Simulation summary

Compound	Case	Functional	Remark	Dissociation energy at 0 K [eV]
gas-phase dissociation SiH2(vinyl)⁻ → SiH(vinyl) + H⁻	-	ωB97M-V//ωB97X-D3(BJ)	not checked against measurements	3.31
gas-phase dissociation TiF2(NMe2)⁻ → TiF(NMe2)⁻ + F	-	ωB97M-V//ωB97X-D3(BJ)	not checked against measurements; a ground state's spin is unsure	6.40
gas-phase dissociation SiH2(OMe2)⁻ (in loosely held pieces) → SiH(OMe2)⁻ (as loosely held pieces) + H	-	ωB97M-V//ωB97X-D3(BJ)	not checked against measurements	3.15
unimolecular decomposition HfO(OH)⁻ → O + Hf(OH)⁻ in vacuum	-	ωB97M-V//ωB97X-D3(BJ)	not checked against measurements; an electronic state is unsure	8.92
the gas-phase dissociation Au(OH)⁺ → Au⁺ + OH	-	ωB97M-V//ωB97X-D3(BJ)	not checked against measurements	1.48
gas-phase dissociation InMeF(dmp)⁺ → InMeF⁺ + dmp	dmp: 3-dimethylaminopropyl	ωB97M-V//ωB97X-D3(BJ)	not checked against measurements	2.82
the gas-phase dissociation Sn(NEtMe)⁻ → Sn + NEtMe⁻	-	ωB97M-V//ωB97X-D3(BJ)	not checked against measurements; an atom's spin-orbit lowering may be too small	2.50
gas-phase dissociation SeH(OEt)⁻ → Se(OEt)⁻ + H	-	ωB97M-V//ωB97X-D3(BJ)	not checked against measurements	1.68
the gas-phase dissociation Nb(SH)2⁺ → Nb(SH) + SH⁺	-	ωB97M-V//ωB97X-D3(BJ)	not checked against measurements	6.73
gas-phase dissociation ZnEt(CF3)⁻ → ZnEt + CF3⁻	-	ωB97M-V//ωB97X-D3(BJ)	not checked against measurements	1.60
gas-phase dissociation GeMe3(NSi2H6)⁺ → GeMe3⁺ + NSi2H6	-	ωB97M-V//ωB97X-D3(BJ)	not checked against measurements	1.96
loss of F⁻ from gaseous SF6⁻ to give SF5	-	ωB97M-V//ωB97X-D3(BJ)	not checked against measurements; unsure, as CCSD(T) disagrees; may be wrong, to judge by measurements	2.48